crystal & symmetry & functional & result & experiment \\
\hline
triclinic Ca2Al5F19 & P-1, #2 & HSE & calculated least direct gap 9.71 eV & - \\
orthorhombic Ba2Mg3O5 & Cmc21, #36 & r²SCAN & calculated least direct gap 2.72 eV & - \\
monoclinic Ir2OS3 & Cm, #8 & r2SCAN+rVV10 & calculated least direct gap 0.47 eV & - \\
TiV2O6 & P2/c & r2SCAN+U & calculated least direct gap 0.65 eV & - \\
monoclinic CaMnSiO5 & C2/c, #15 & HSE & calculated least direct gap 3.42 eV & - \\
rhombohedral Fe3VO7 & R3, #146 & r2SCAN+U & calculated least direct gap 2.59 eV & - \\
GeAs2S5 & Pnna & r2SCAN+rVV10 & calculated least direct gap 2.14 eV & - \\
InZr3N5 & P63/mmc & r²SCAN & calculated least direct gap 1.63 eV & - \\
orthorhombic Li2FeP4O12 & Pmna, #53 & HSE & calculated least direct gap 4.50 eV; density 2.77 g/cm³; energy above competing phases 5 meV/atom & - \\
GeRu2O7 & C2221 & r2SCAN+rVV10 & calculated least direct gap 0.18 eV & - \\
orthorhombic Li3Ni10Mn2O16 & P2221, #17 & r2SCAN+U & calculated least direct gap 1.01 eV & - \\
orthorhombic Cd2BeO3 & Pca21, #29 & r²SCAN & calculated least direct gap 0.76 eV & - \\
rhombohedral Co3AlO6 & R3, #146 & HSE & calculated least direct gap 3.94 eV & - \\
monoclinic LiMnMoO4F & Cc, #9 & HSE & calculated least direct gap 3.34 eV; calculated band gap with spin-orbit coupling 3.31 eV & - \\
cubic CsBPO4F & P213, #198 & HSEsol & calculated least direct gap 8.17 eV; density 3.76 g/cm³ & - \\
orthorhombic Cs2SrTe2 & Ibam, #72 & HSE & calculated least direct gap 3.10 eV & - \\
tetragonal Hf3O4H4 & I4/mmm, #139 & HSE & calculated least direct gap 0.64 eV & - \\
SrCa(CO3)2 & R-3 & HSE & calculated least direct gap 7.11 eV & - \\
tetragonal Fr4MnCl6 & P4/m, #83 & r2SCAN+U+rVV10 & calculated least direct gap 4.62 eV & - \\
trigonal Bi3InTe6 & P3m1, #156 & r2SCAN+rVV10 & calculated least direct gap 0.63 eV & - \\
CaIr2O5 & Cmcm & r²SCAN & calculated least direct gap 0.32 eV & - \\
BeSi(AsO4)2 & P-4 & HSE & calculated least direct gap 6.31 eV & - \\
corundum-type Ti2O3 & R-3c & HSE & calculated least direct gap 1.85 eV; density 4.53 g/cm³; energy above competing phases 26 meV/atom & density = 4.6 g/cm³ (hexagonal, theoretical density) \\
orthorhombic LiAgVO4 & Imma, #74 & r²SCAN & calculated least direct gap 0.54 eV & - \\